DFT results

r²SCAN gives Hf3 Mn2 Pd1 (110) [P4/mmm] (4.5 Å thick) (remark: doubtful: the reference from which the result counts may be unsound) a surface energy σ of 1.70 J/m².
rev-vdW-DF2 gives a 2D sheet of In1 Sb1 Sn1 Te4 [R3m] (1-layer) (remark: doubtful) a VBM depth below vacuum of 5.35 eV.
PET-MAD-S 1.6+D3(BJ) (machine-learned potential) predicts that the point defect In_Zn in I1 Sb1 Zn1 [C2/c] (1 of 10 replaced) has a substitution energy E_sub of 0.61 eV.
TASK gives Ga5 In1 N6 (100) [C2] (4.9 Å thick) a CBM depth below vacuum of 3.52 eV.
SevenNet-0 (machine-learned potential) predicts that As3 Be2 P1 Si2 [Pm] has a cell volume per atom of 18.6 A^3/atom.
HISS predicts that O6 Po1 Pt1 Sr1 (11-20) [P312] (8.1 Å thick) has a CBM depth below vacuum of 5.60 eV.
GGA-PBEsol predicts that Al6 Co4 Cu4 Ir1 Pt1 [Fmm2] has a mass per unit volume of 8.896 g/cm3, an avg. NN distance rNN of 2.457 Å, a lattice parameter a of 5.718 Å, a b-axis lattice constant of 8.116 Å, a lattice constant c of 16.72 Å and a mean Pt–neighbor distance (12 nearest neighbors) of 2.650 Å.
GGA-PBEsol predicts that the neutral point defect V_Sc in In3 Ir2 Sc3 [P-62m] (24-atom simulation cell) has a density of states within about 0.4 eV of the Fermi energy of 0.670 states/eV per atom.
r2SCAN+rVV10 predicts that the point defect Ru_Hf in 1T-hafnium diselenide [P-3m1] (dopant: Ru, 25%) has a lattice parameter a of 3.651 Å, a lattice constant c of 6.186 Å, an average bond length at the dopant site (6 nearest neighbors) of 2.559 Å and a ΔV/V (per-atom volumes) of -5.601 %.
r²SCAN gives a neutral Pt vacancy (next to 5 Ni and 7 Pt) in Pt7Ni5 [P2/m] (24-atom cell) an avg. 1NN radial relaxation around the defect (+ outward, − inward) of -0.048 Å and a largest displacement of a host atom of 0.144 Å.
GGA-PBEsol predicts that strontium sulfite (010) [P2_1/m] (10.5 Å thick) has a surface energy σ of 0.57 J/m².
r²SCAN predicts that Mo3 Nb2 Ta1 (101) [P4/mmm] (6.1 Å thick) has an avg. NN distance rNN of 2.623 Å, a distance between the top and bottom atomic planes of the slab of 4.726 Å and a smallest interatomic separation of 2.584 Å.
PET-MAD-S 1.6 (machine-learned potential) gives C1 Ca1 Ru1 [P4/nmm] a cell volume per atom of 19.0 A^3/atom.
HSE gives the point defect Zn_Nb in Au2 Nb1 [P6/mmm] (1 of 9 replaced) a density of states within about 0.4 eV of the Fermi energy of 0.325 states/eV per atom.
AM05 gives Ca2 Cd1 Sb2 (100) [Pnma] (10.7 Å thick) a VBM depth below vacuum of 2.81 eV.
HSE predicts that Hf3Ni2Ge3 [Cmcm] has a heat of formation of -0.78 eV atom⁻¹.
GGA-PBEsol gives the point defect Ta_Nb (5-fold site) in C1 Hf2 N2 Nb2 [Imm2] (dopant: Ta, 25%) a density of states within about 0.4 eV of the Fermi energy of 0.407 states/eV per atom.
GGA-PBEsol gives the point defect Mn_Mo (next to 8 Ta) in Mo4 Ta5 [P-3m1] (1 of 16 replaced) a density of states within about 0.4 eV of the Fermi energy of 0.754 states/eV per atom.
r2SCAN+SOC predicts that Mg1 Rh2 Zn2 (100) [P4/mbm] (10.3 Å thick) has a density of states within about 0.2 eV of the Fermi energy of 0.411 states/eV per atom.
r²SCAN predicts that Ag1 Al5 Ti4 [P4/mmm] has a heat of formation of -0.38 eV atom⁻¹.
HSE predicts that Pt3 Sn1 (0001) [P6_3/mmc] (4.6 Å thick) has an electron work function of 5.20 eV.
r²SCAN gives the (110) surface of LiCu2Si [Fm-3m] (4.0 Å film) an electron work function of 3.48 eV.
GGA-PBEsol predicts that As1 In5 P1 Sb3 (010) [Imm2] (6.7 Å thick) has a VBM depth below vacuum of 4.59 eV.
SevenNet-0 (machine-learned potential) gives a neutral As-on-Al antisite (site 4 of 4) in Al4N2PAs [R3m] (32-atom cell, from the pure elements) a formation energy of 2.76 eV.